rhombohedral Bi15Sc16MoS48 (#146); HSE06; calculated bandgap energy 2.31 eV
Zr3Sn2 (P4/mbm), (211) surface; r²SCAN; WF 4.02 eV
triclinic Cu33Ag7 (#1); r²SCAN; ρ 9.46 g/cc; decomposition energy (negative if stable) 73 meV atom⁻¹; cohesive energy Ec 3.64 eV/atom; Fermi-level density of states 0.28 per eV per atom
ScIn2S4 (Imma); r²SCAN+rVV10; ρ 4.15 g/cc; decomposition energy (negative if stable) 83 meV atom⁻¹; cohesive energy Ec 4.29 eV/atom; Fermi-level density of states 0.39 per eV per atom
Ca2HfO4 (Pbca), (001) surface; r²SCAN; ionization potential (IP) 4.84 eV
monoclinic Be2Ge2As3P (#5), Ge-site Zn (Zn_Ge); the study of a defect (r²SCAN, against HSE06's band edges); defect formation energy at mid-gap under the most favorable growth conditions 0.60 eV; ΔHf of the defect at EF = E_VBM + Eg/2 on its energetically preferred site, in its most favorable growth limit 0.60 eV
(210) tetragonal MgZr2Ga2 surface (#127); r²SCAN; γ_surf 1.77 J/m^2
chalcopyrite copper thiogallate; r²SCAN; ΔHf -0.71 eV/atom
(010) orthorhombic SrO3 surface (#41); r²SCAN; γ_surf 0.58 J/m^2
NdPdAs (P63/mmc); r²SCAN; bulk modulus K 105 GPa
CsPaO3 (Pm-3m); HSE06; calculated bandgap energy 4.78 eV
hexagonal moly disulfide (#194), S-site I (I_S); the study of a defect in HSE06 (with r²SCAN+rVV10's lattice and size correction); donor level below the CBM (HSE06) 0.46 eV; HSE06 acceptor ionisation energy of the defect, measured from the top of the valence band 1.44 eV; deepest defect energy level above the VBM or below the CBM, whichever is closer (DFT-HSE06) 0.46 eV
orthorhombic Al2CS (#33); r²SCAN; net spin moment 0.00 μB per atom
pseudowollastonite-type strontium metagermanate (#15), neutral O vacancy defect (v_O); HSE06; change in total supercell magnetisation on introducing a vacancy 0.00 μB
rock-salt YBi (Fm-3m); r²SCAN; mean E_vac for a set of vacancies 2.61 eV
cubic Ni2FeO4 (#227); r²SCAN; ΔHf -1.36 eV/atom
orthorhombic La3Pd2Al9 (#44); r²SCAN; ρ 5.01 g/cc; decomposition energy (negative if stable) 65 meV atom⁻¹; cohesive energy Ec 4.35 eV/atom; Fermi-level density of states 0.48 per eV per atom
GeTa2O6 (C2/c); HSE06; ΔHf -2.54 eV/atom
tetragonal BaAg2GeS4 (#121); r²SCAN+rVV10; net spin moment 0.00 μB per atom
Ca2PtRhO6 (P21/c); r²SCAN; bulk modulus K 182 GPa
(10-14) hexagonal Sr2ZnSn3 surface (#194); r²SCAN; r2SCAN E_ads(H2, molecular) -0.11 eV
orthorhombic Mg2Ag3Ga (#65), interstitial F (F_i); r²SCAN; Eb of one added F atom 3.57 eV; relaxation volume Ω_rel of an interstitial fluorine atom 16.6 Å3; ΔM_tot of the cell on adding one F atom 0.00 μB
Ba2ZnSi2O7 (C2/c), (010) surface, atoms: as cut; r²SCAN+rVV10; ionization energy (IE) calculated with a semilocal XC functional 2.50 eV; electron affinity χ from a semilocal functional -2.26 eV
hexagonal Sc3V2Si3 (#193); r²SCAN; largest site-resolved magnetic moment 1.44 μB; saturation magnetization 0.00 T; abs((N_↑ − N_↓)/(N_↑ + N_↓)) at EF 0.00 %; FM stabilisation energy against the most favourable competing order -79 meV per magnetic atom